Ag3NbSe4 [P-43m, #215]
functional: r²SCAN+rVV10
shear modulus of elasticity: 10.2 GPa
modulus of elasticity: 26.9 GPa
ν: 0.32
ρ: 5.29 g/cm³
bulk modulus (K): 24.5 GPa
universal anisotropy: 1.9

Ca3CoIrO6 [C2/c, #15]
functional: r²SCAN+U
net magnetization: 0.00 μB/atom

BaPtAgSn2 [P4/nmm, #129]
functional: r²SCAN
D(EF) with spin-orbit interaction: 0.45 per eV per atom

C15H12N4OS [P-1, #2]
functional: r²SCAN+rVV10
hole mass along the a-axis: 2.5 mₑ
hole effective mass at 14° from the c* axis: 32 mₑ

double perovskite Ca2TiSiO6
functional: r²SCAN + SOC
spin-splitting parameter α of the conduction band: 0.00 eV Å

Cs4La3USe8 [R-3m, #166]
functional: r²SCAN+rVV10
Vzz at the La nucleus: 4.63 ×10²¹ V/m²
La-site field-gradient asymmetry parameter: 0.08
modulus of the lanthanum nuclear quadrupole coupling e²Qq/h: 23.1 MHz
highest NQR transition frequency for La: 4.94 MHz

Bi24B2O39 [P1]
functional: r²SCAN
cell volume per atom: 16.1 Å³/atom

BaB2S4 [R-3c, #167]
functional: r²SCAN+rVV10
B–S nearest-neighbor distance: 1.79 angstrom
Ba–S nearest-neighbor distance: 3.14 angstrom

BaFeH2P3O11 [P1, #1]
functional: r²SCAN+U shifted to the HSE06 gap
n (λ = 589 nm, E at 47° to a): 1.70
principal index of refraction at λ = 589 nm with vibration direction 7° from c: 1.72
index of refraction at 38° to the b-axis for a wavelength of 589 nm: 1.73

Pd2AgBi [P4/mmm, #123]
functional: r²SCAN
cell volume per atom: 18.4 Å³/atom

Ba2LuO4 [I4/mmm]
functional: r²SCAN
average Bader charge of Ba: 1.55 e
average Bader charge of Lu: 2.19 e
average Bader charge of O: -1.32 e

K2La2SnS6 [C2/m, #12]
functional: HSE
calculated minimum vertical gap between the valence and conduction bands: 2.55 eV
calculated E_gap with SO coupling: 2.38 eV
calculated min. direct gap (incl. SOC): 2.55 eV

Nb2Ni3Pt4 [C2/m, #12]
functional: r²SCAN
average atomic basin volume of niobium from Bader analysis: 11.9 Å3
average atomic basin volume of nickel from Bader analysis: 11.2 Å3
average atomic basin volume of platinum from Bader analysis: 17.4 Å3

alpha-CdP2O6
functional: r²SCAN
electron DOS effective mass: 0.53 mₑ
electron effective density of states (Nc) at 300 K: 9.7e+18 cm⁻³
energy separation between the two lowest conduction bands: 0.58 eV
mh: 5.0 mₑ
mdh*: 4.1 mₑ
valence band effective density of states Nv at 300 K: 2.1e+20 cm⁻³

Ca2PdGa12 [P4/mmm]
functional: r²SCAN
cell volume per atom: 19.3 Å³/atom

Pb2CoTeO6 [P-1, #2]
functional: r²SCAN+U
elastic stiffness C45: -0.2 GPa
elastic stiffness C46: -8.4 GPa
elastic stiffness C56: 14.1 GPa